First-principles data

| crystal | case | functional | distance of the struck atom from its site (at 294.37 fs) [Å] |
|---|---|---|---|
| Si$_2$N$_2$O (disilicon dinitride oxide) | primary N recoil, sinoite, lattice axes ordered c < b < a, site with 3 bonds to Si, 200-atom cell, 0 K, primary knock-on directed roughly 3° off [$\bar{1}$00], 76° from the nearest bond direction, line passing 0.2 Å from the N atom 3.9 Å ahead, single MD trajectory, recoil energy 18.8 eV | r2SCAN molecular dynamics | 2.66 |